| crystal | space group | system | functional | remark | result |
|---|---|---|---|---|---|
| hafnium zirconium niobium nitride (HfZr$_{3}$NbN$_{5}$) | R3m, rhombohedral | neutral O at an interstitial site, 30 atoms per supercell | SG4 | - | DOS within ~0.4 eV of E$_{F}$ 0.306 states/eV per atom |
| purple plague (AuAl2) | Fm-3m | Cd substituting for Al, 1 in 16 | HSE12s | - | DOS within ~0.4 eV of E$_{F}$ 0.266 states/eV per atom |
| Fe-Al compound FeAl$_{5}$ | P2$_{1}$/m, monoclinic | - | AM05 | - | DOS within ~0.4 eV of E$_{F}$ 0.376 states/eV per atom |
| Ta-Nb compound Ta$_{8}$Nb$_{3}$ | C2/m, monoclinic | - | GAM | - | DOS within ~0.4 eV of E$_{F}$ 1.351 states/eV per atom |
| Ca-Pt-Ga-Sn compound Ca$_{3}$PtGa$_{3}$Sn$_{2}$ | P31m, trigonal | neutral Sn vacancy, 27 atoms per supercell | optB88-vdW | - | DOS within ~0.4 eV of E$_{F}$ 0.366 states/eV per atom |
| hafnium telluride (Hf$_{3}$Te) | P1, triclinic | Se-for-Te substitution, 1 of 8 replaced | DFT (r2SCAN) | - | DOS within ~0.4 eV of E$_{F}$ 0.602 states/eV per atom |
| V-Co-Ga compound VCo$_{2}$Ga$_{3}$ | P4/mmm, tetragonal | neutral vanadium antisite on the Co site, 24 atoms per supercell | r²SCAN+rVV10 | doubtful | DOS within ~0.4 eV of E$_{F}$ 0.498 states/eV per atom; spin polarisation in the vicinity of the Fermi level 6.30 %; total spin moment per cell 7.015 Bohr magnetons; largest single-site spin moment (m$_{max}$) 1.778 Bohr magnetons |
| YbPdTl | P31m | Zn substituting for Tl, 1 in 9 | DFT (PBEsol) | doubtful | DOS within ~0.4 eV of E$_{F}$ 3.836 states/eV per atom |
| Ir-Ga-Al compound IrGa$_{4}$Al | I4/mcm, tetragonal | Ag-for-Ir substitution, 25% Ag doping | r²SCAN+SOC | doubtful: the k-mesh, or the interpolation on it, may be too coarse | DOS within ~0.4 eV of E$_{F}$ 0.317 states/eV per atom |
| Ba3InSb2O9 | P-3m1 | neutral Ba vacancy (site 1 of 2), 45-atom cell | DFT (PBEsol) | - | DOS within ~0.4 eV of E$_{F}$ 0.034 states/eV per atom |
| La-Pd compound LaPd | P2$_{1}$/m, monoclinic | - | DFT (r2SCAN) | - | DOS within ~0.4 eV of E$_{F}$ 0.747 states/eV per atom; Hill-averaged shear modulus G$_{H}$ 18.25 GPa; VRH Young's modulus 50.38 GPa; Poisson's ratio from the Hill-averaged bulk and shear moduli 0.380; polycrystalline longitudinal sound velocity 3.447 km/s; v$_{t}$ (polycrystal) 1.515 km/s |
| S$_{5}$Sn$_{4}$Te$_{3}$ | Pm, monoclinic | neutral S antisite on the Te site (site 2 of 3), 24 atoms per supercell | rVV10 | - | DOS within ~0.4 eV of E$_{F}$ 0.225 states/eV per atom |
| Mg-La-Al compound MgLa$_{2}$Al$_{7}$ | P-4m2, tetragonal | Cd-for-Al substitution (site 1 of 5), 1 of 28 replaced | DFT (r2SCAN) | - | DOS within ~0.4 eV of E$_{F}$ 0.427 states/eV per atom |
| Ag-Al compound AgAl$_{5}$ | P3m1, trigonal | neutral Al vacancy (site 2 of 10), 48 atoms per supercell | DFT-LDA | - | DOS within ~0.4 eV of E$_{F}$ 0.368 states/eV per atom |
| Fe-Pt compound FePt$_{5}$ | C2/m, monoclinic | - | DFT (PBEsol) | - | DOS within ~0.4 eV of E$_{F}$ 1.031 states/eV per atom; spin polarisation in the vicinity of the Fermi level -13.62 %; largest single-site spin moment (m$_{max}$) 3.131 Bohr magnetons |
| C$_{2}$Hf$_{3}$S$_{2}$Ti | P3m1, trigonal | - | rev-vdW-DF2 | - | DOS within ~0.4 eV of E$_{F}$ 0.242 states/eV per atom |
| rhombohedral CuLaO$_{3}$ | - | Y-for-La substitution, 1 of 8 replaced | optPBE-vdW | - | DOS within ~0.4 eV of E$_{F}$ 0.264 states/eV per atom |
| PtSe$_{2}$TaTe$_{2}$ | P-3m1, trigonal | As-for-Se substitution, 1 of 8 replaced | DFT-LDA | - | DOS within ~0.4 eV of E$_{F}$ 0.412 states/eV per atom |
| Ga2B5N6P | R3m | - | hybrid DFT (HSE06) | - | DOS within ~0.4 eV of E$_{F}$ 0.012 states/eV per atom |
| L12 Ir$_{3}$Ta | Pm-3m, cubic | Fe-for-Ir substitution, 1 of 24 replaced | hybrid DFT (HSE06) | - | DOS within ~0.4 eV of E$_{F}$ 0.226 states/eV per atom |
| Ag-Sn-Bi compound Ag$_{4}$SnBi | F-43m, cubic | neutral Sn vacancy, 24 atoms per supercell | hybrid DFT (HSE06) | - | DOS within ~0.4 eV of E$_{F}$ 0.303 states/eV per atom |
| Ta-V-Cr compound Ta$_{2}$VCr | P4/mmm, tetragonal | - | AM05 | - | DOS within ~0.4 eV of E$_{F}$ 1.331 states/eV per atom |
| palladium tin arsenide (Pd$_{8}$SnAs$_{2}$) | P-1, triclinic | Au-for-Pd substitution (13-fold site), 1 of 24 replaced | vdW-DF2 | - | DOS within ~0.4 eV of E$_{F}$ 0.382 states/eV per atom |
| RuCaSrBaO$_6$ | F$\bar{4}$3m, No. 216 | - | WC | not the ground state | DOS within ~0.4 eV of E$_{F}$ 0.390 states/eV per atom; spin polarisation in the vicinity of the Fermi level 59.77 %; largest single-site spin moment (m$_{max}$) 0.908 Bohr magnetons |
| C$_{3}$GeSi$_{4}$ | Pmn2$_{1}$, orthorhombic | As-for-C substitution (site 1 of 3), 1 of 12 replaced | hybrid DFT (HSE06) | - | DOS within ~0.4 eV of E$_{F}$ 0.107 states/eV per atom |
| L12 Rh$_{3}$Ti | - | Ru-for-Ti substitution, 1 of 8 replaced | hybrid DFT (HSE06) | - | DOS within ~0.4 eV of E$_{F}$ 0.464 states/eV per atom |
| Ti-Re-Mo compound Ti$_{5}$ReMo$_{2}$ | Pmm2, orthorhombic | - | SG4 | - | DOS within ~0.4 eV of E$_{F}$ 1.379 states/eV per atom; E$_{mix}$ (ref. Ti$_{5}$Mo$_{3}$ and Ti$_{5}$Re$_{3}$, both Pmm2) 1.336 meV/atom |
| LaNi6Si4 | P-6m2 | neutral Si vacancy (9-fold site), 33-atom cell | HISS | - | DOS within ~0.4 eV of E$_{F}$ 0.381 states/eV per atom |
| Co-Ni compound Co$_{3}$Ni | P6$_{3}$/mmc, hexagonal | - | hybrid DFT (HSE06) | doubtful: the run may have ended in a false, metastable or unconverged electronic or spin state | DOS within ~0.4 eV of E$_{F}$ 0.392 states/eV per atom; spin polarisation in the vicinity of the Fermi level -54.55 %; largest single-site spin moment (m$_{max}$) 2.046 Bohr magnetons |
| Sr2Pd4GeAs3 | P-4m2 | - | AM05 | - | DOS within ~0.4 eV of E$_{F}$ 0.517 states/eV per atom |
| Ta-W compound TaW$_{4}$ | I4/m, tetragonal | neutral W antisite on the Ta site, 25 atoms per supercell | r²SCAN+SOC | - | DOS within ~0.4 eV of E$_{F}$ 0.342 states/eV per atom |
| titanium aluminum nitride (TiAl$_{3}$N$_{4}$) | I4/mmm, tetragonal | - | HISS | - | DOS within ~0.4 eV of E$_{F}$ 0.212 states/eV per atom |